DFT results

1. 4H-SiC in P63mc, Tc on Si's site, in its lowest form at each charge: DD-r2SCAN (remark: not checked against measurements) relaxation volume in charge state 0 6.2 Å³, strain derivative of the formation energy in charge state 0 under tensile biaxial strain in the (001) plane -193 meV/%, strain sensitivity of the defect formation energy under [100] uniaxial tensile stress, signed minimum over orientations (q = 0) -84 meV/%, strain sensitivity of the defect formation energy under [100] uniaxial tensile stress, signed maximum over orientations (q = 0) -63 meV/%
2. monoclinic HfO2 in P21/c, interstitial N, in the lowest form on its migration path: r2SCAN (remark: not checked against measurements) defect relaxation volume in charge state +3 at E<sub>F</sub> = E<sub>VBM</sub> 6.7 Å³, defect relaxation volume in charge state +3 at E<sub>F</sub> = E<sub>CBM</sub> 9.3 Å³